First-principles data

DFT-r2SCAN predicts that Si: the Si(001) surface with 1 Cl, 2 F and 1 H added, structure c1ff77 has an E − E_initial of -1.94 eV.

PBEsol gives HfO2: the (−111) surface of monoclinic HfO2 with 4 H added and 1 O removed, structure b19e5a an E − E_initial of -1.62 eV.